Formula  Space group  Method  Result
hexagonal Tb₂OSeF₂  P6₃/m, No. 176  DFT-r2SCAN  volume 16 Å³ per atom
tetragonal Mg₂Rh₅Si₂Sb  P4/mbm, No. 127  DFT-HSE06  calculated band gap with SOC 0.00 eV